First-principles data

(001)-oriented polar orthorhombic Hf₀.₅Zr₀.₅O₂ film (space group Pca2_1) between two short-circuited RuAl(110) electrodes, N = 8 cation planes, ordered alloy, CsCl-type RuAl electrodes strained to the film, abrupt, single domain, P zero in cubic fluorite, 1/2 extra H per outermost cation at the top interface, P pointing away from the bottom interface | PBEsol on r2SCAN+rVV10 geometries (remark: not checked against measurements) | electron barrier shift ΔΦ_e at the upper interface (nonstoichiometric minus stoichiometric) 0.23 eV
(001)-oriented polar orthorhombic Hf₀.₅Zr₀.₅O₂ (space group Pca2_1) between short-circuited oxygen-terminated RuO₂(100) electrodes, 8 cation planes thick, ordered alloy, rutile RuO2 strained to fit the film, abrupt single-domain model, polarization counted from cubic fluorite, with 1/2 H added for each outermost cation at its top interface, polarized away from the top interface | TASK on r2SCAN+rVV10 geometries (remark: not checked against measurements; sensitive to spin; sensitive to spin in the reference capacitor; the reference film became distorted at an interface) | electron barrier shift ΔΦ_e at the upper interface (nonstoichiometric minus stoichiometric) -0.66 eV
orthorhombic (Pca2_1) HfO₂(111) ferroelectric capacitor with Ru(0001) electrodes at zero bias, 6 cation planes thick, hcp Ru strained to fit the film, abrupt single-domain model, polarization counted from cubic fluorite, with 1/2 O removed and 1/2 N added for each outermost cation at its top interface, polarized away from the top interface | TASK on r2SCAN+rVV10 geometries (remark: not checked against measurements) | electron barrier shift ΔΦ_e at the upper interface (nonstoichiometric minus stoichiometric) -0.11 eV
a shorted capacitor of polar (Pca21) Hf0.5Zr0.5O2 (001) between W(110) electrodes, 8 cation planes thick, ordered alloy, bcc W strained to fit the film, abrupt single-domain model, polarization counted from cubic fluorite, with La in place of all the outermost cations and 1/2 O removed for each outermost cation at its top interface, polarized away from the top interface | RPBE on r2SCAN+rVV10 geometries (remark: not checked against measurements) | electron barrier shift ΔΦ_e at the upper interface (nonstoichiometric minus stoichiometric) 0.71 eV
(001)-oriented polar orthorhombic HfO₂ (space group Pca2_1) between short-circuited titanium-terminated TiN(111) electrodes, 8 cation planes thick, rock-salt TiN strained to fit the film, abrupt single-domain model, polarization counted from cubic fluorite, with 1/2 O removed for each outermost cation at its top interface, polarized away from the top interface | PBEsol on r2SCAN+rVV10 geometries (remark: not checked against measurements) | electron barrier shift ΔΦ_e at the upper interface (nonstoichiometric minus stoichiometric) 0.06 eV
short-circuited TiN(111)/AlN(0001)/TiN(111) capacitor with a wurtzite film and Ti-terminated electrodes, 8 cation planes thick, rock-salt TiN strained to fit the film, abrupt single-domain model, with 2/3 N added for each outermost cation at its top interface, polarized away from the top interface | RPBE on r2SCAN+rVV10 geometries (remark: not checked against measurements; an electrode reconstructed; sensitive to spin in the reference capacitor) | electron barrier shift ΔΦ_e at the upper interface (nonstoichiometric minus stoichiometric) 0.89 eV
(001)-oriented polar orthorhombic ZrO₂ (space group Pca2_1) between short-circuited titanium-terminated TiN(111) electrodes, 8 cation planes thick, rock-salt TiN strained to fit the film, abrupt single-domain model, polarization counted from cubic fluorite, with 1 O added for each outermost cation at its top interface, polarized away from the top interface | r2SCAN+rVV10 (remark: not checked against measurements; a band edge is near the Fermi level in r2SCAN+rVV10, so carriers may spill into the film in the reference capacitor; electrons in the film probably pin an interface's barrier in the reference capacitor) | electron barrier shift ΔΦ_e at the upper interface (nonstoichiometric minus stoichiometric) 0.48 eV
orthorhombic (Pca2_1) Hf₀.₅Zr₀.₅O₂(111) ferroelectric capacitor with Ru(0001) electrodes at zero bias, 6 cation planes thick, ordered alloy, hcp Ru strained to fit the film, abrupt single-domain model, polarization counted from cubic fluorite, with Mg in place of all the outermost cations and 1 O removed for each outermost cation at its top interface, polarized toward the top interface | RPBE on r2SCAN+rVV10 geometries (remark: not checked against measurements) | electron barrier shift ΔΦ_e at the upper interface (nonstoichiometric minus stoichiometric) 0.28 eV